Simulation summary

Task: estimate the one-shot HSE06 on r2SCAN+rVV10 orbitals and geometries result for a free-standing (101) slab of polar orthorhombic (Pca21) HfO$_{2}$ with 8 cation layers (polar axis c, with 2 × (O replaced by 2 F) on each face per 36 Å² cell) (remark: not checked against measurements; it may have no barrier to the lower form; only metastable; the k-mesh can miss a band edge).
Answer: electron affinity from the bulk CBM at the positive polar surface 2.98 eV and χ (bulk CBM, P⁻ surface) 4.62 eV

Task: estimate the one-shot HSE06 on r2SCAN+rVV10 orbitals and geometries result for a free-standing (001) film of 8 cation layers cut from polar orthorhombic (Pca21) Hf0.5Zr0.5O2 (polar axis c, Hf and Zr in alternate planes, with 1 × (F⁻ added on the positive face and O replaced by F on the negative face) per 26 Å² cell) (remark: not checked against measurements; the k-mesh can miss a band edge).
Answer: electron affinity from the bulk CBM at the positive polar surface 1.72 eV and χ (bulk CBM, P⁻ surface) 2.50 eV

Q: What does HSE06 on r2SCAN+rVV10 geometries give for an unsupported 6-cation-layer ZrO$_{2}$ (110) slab cleaved from the tetragonal P42/nmc phase (indexed on a 3.6 × 3.6 × 5.2 Å cell, at -3% biaxial strain, bare) (remark: not checked against measurements; it may have no barrier to the lower form; only metastable; the k-mesh can miss a band edge)?
A: The depth of the bulk conduction band minimum below the mean vacuum level of the two faces is 3.51 eV.